{"compound": "reaction Si3H8* → SiH3SiHSiH3* + H* on Si-terminated tetragonal MoSi2(112) precovered with 2.4 (CH3)3CN per nm²", "system": "1.65 nm² surface supercell", "method": "harmonic transition-state theory on rev-vdW-DF2", "remark": "this method missed its lab check on clean surfaces' barriers; the layer rearranges into a higher form than its reference, and a lower one may exist; the barrier may be too low, as DFT didn't follow the whole path", "log10 of the reverse rate constant in s⁻¹ at 300 °C, per site at unit coverages": -1.1}
{"compound": "the reaction CH3OH* → CH3* + OH* on Mo(110) precovered with 5.3 Cl per nm²", "system": "1.12 nm² cell", "method": "harmonic transition-state theory on rev-vdW-DF2", "remark": "this method missed its lab check on clean surfaces' barriers; the layer rearranges into a higher form than its reference, and a lower one may exist; a structure isn't fully relaxed; a lower path, on which other bonds change too, may exist", "log10 of the reverse rate constant in s⁻¹ at 300 °C, per site at unit coverages": -7.5}
{"compound": "reaction Rh(C2H4)2(Cp)* → Rh(C2H4)(Cp)* + C2H4* on Rh(100)", "method": "harmonic transition-state theory on RPBE//rev-vdW-DF2", "remark": "a bond is so stretched that an adsorbate may be little more than its pieces; a pose with a barely broken bond is lower; an earlier saddle may be higher", "log10 of the reverse rate constant in s⁻¹ at 300 °C, per site at unit coverages": 2.4}
{"compound": "the reaction SiI4* → SiI3* + I* on Ni/Si-terminated NiSi(010) (axes b < a < c)", "method": "harmonic transition-state theory on optB88-vdW//rev-vdW-DF2", "remark": "the same calculation in rev-vdW-DF2 missed its lab check on barriers; an adsorbate has partly split; it probably has a faster way to split; an earlier saddle may be higher; a reactant or product has no intact minimum", "log10 of the reverse rate constant in s⁻¹ at 300 °C, per site at unit coverages": 10.3}
{"compound": "the reaction MoH2(NH3)Cp2* → MoH2Cp2* + NH3* on Mo/N-terminated β-Mo2N(001)", "method": "harmonic transition-state theory on r2SCAN+rVV10//rev-vdW-DF2", "remark": "the same calculation in rev-vdW-DF2 missed its lab check on barriers; an adsorbate's ring lies on the surface, and has nearly left its metal; the program warned about an electronic state; the barrier may be far too high, as the path may not begin at the reactant's lowest pose", "log10 of the reverse rate constant in s⁻¹ at 300 °C, per site at unit coverages": -4.4}
{"compound": "reaction cyclo[CCCHCHCHCH]* → cyclo[CCCCHCHCH]* + H* on Si-terminated tetragonal WSi2(112) precovered with 14.5 Si per nm²", "system": "1.24 nm² surface supercell", "method": "harmonic transition-state theory on rev-vdW-DF2", "remark": "this method missed its lab check on clean surfaces' barriers; the surface itself rearranges; the layer rearranges into a lower form than its reference; the barrier may be far too high, as the path may not begin at the reactant's lowest pose; the search may have missed a lower arrangement of the layer", "log10 of the reverse rate constant in s⁻¹ at 300 °C, per site at unit coverages": -2.8}
{"compound": "reaction Ru(C2H5)Cp(CO)2* + O* → Ru(cyclo[CCHCHCHCH])(C2H5)(CO)2* + OH* on Ru(10-15)", "method": "harmonic transition-state theory on optB88-vdW//rev-vdW-DF2", "remark": "the same calculation in rev-vdW-DF2 missed its lab check on barriers; an adsorbate's ring lies on the surface, and has nearly left its metal", "log10 of the reverse rate constant in s⁻¹ at 300 °C, per site at unit coverages": -8.8}
{"compound": "the reaction CH3CH2I* → CH3CHI* + H* on Ir(111) precovered with 7.8 CO per nm²", "system": "1.03 nm² cell", "method": "harmonic transition-state theory on RPBE//rev-vdW-DF2", "remark": "the layer rearranges into a higher form than its reference, and a lower one may exist; an adsorbed state may be short-lived; the barrier may be too high, as the path starts above the reactants' lowest state", "log10 of the reverse rate constant in s⁻¹ at 300 °C, per site at unit coverages": 6.3}